We ran HSE06 on CaAg<sub>2</sub>S<sub>2</sub> (space group P-3m1) (at 5 GPa) and found that its volume change is -6.653 %.

We ran HSE06+D3 on Ga6Al2Se5S3 (space group P3m1) (at 3 GPa) and found that its volume change is -8.599 %.

When Ta<sub>2</sub>FeSi<sub>2</sub> (space group P4/mbm) (at 2 GPa) is calculated with r²SCAN, the volume change is -0.852 %.

We ran r²SCAN on BaTiRuO<sub>6</sub> (space group P-31m) (at 3 GPa) and found that its volume change is -4.400 %.

We ran r²SCAN on Ca<sub>3</sub>In<sub>2</sub>O<sub>6</sub> (space group I4/mmm) (at 6 GPa) and found that its volume change is -4.638 %.

We ran r²SCAN on Ti<sub>3</sub>Si<sub>4</sub>C<sub>7</sub> (space group R3m) (at 1.5 GPa) and found that its volume change is -0.750 %.

When NbSi2C3 (space group P3m1) (at 9 GPa) is calculated with r²SCAN, the volume change is -3.918 %.

We ran HSE06+D3 on OCl<sub>2</sub> (space group I4<sub>1</sub>/amd) (at 2 GPa) and found that its volume change is -18.92 %.

When HfZr<sub>3</sub>STe<sub>7</sub> (space group P3m1) (at 4.5 GPa) is calculated with r²SCAN+D3(BJ), the volume change is -11.11 %.

We ran PBEsol on IrCo<sub>8</sub> (space group I4/mmm) (at 4 GPa) and found that its volume change is -1.465 %.

When CClN (space group I4mm) (at 3 GPa) is calculated with HSE06+D3, the volume change is -22.94 %.

When La<sub>4</sub>RhAu<sub>2</sub>In (space group R-3m) (at 1.5 GPa) is calculated with r²SCAN, the volume change is -2.105 %.

When C<sub>6</sub>H<sub>12</sub>N<sub>3</sub>OP (space group R3m) (at 4 GPa) is calculated with HSE06+D3, the volume change is -14.00 %.

When La<sub>2</sub>BiAs (space group P4/mmm) (at 1.5 GPa) is calculated with r²SCAN, the volume change is -2.408 %.

We ran r²SCAN+D3(BJ) on Na<sub>2</sub>La<sub>2</sub>SbCl<sub>5</sub> (space group I4/mmm) (at 2 GPa) and found that its volume change is -8.010 %.

When Zr<sub>4</sub>Ir<sub>2</sub>Co (space group R-3m) (at 8 GPa) is calculated with r²SCAN, the volume change is -4.563 %.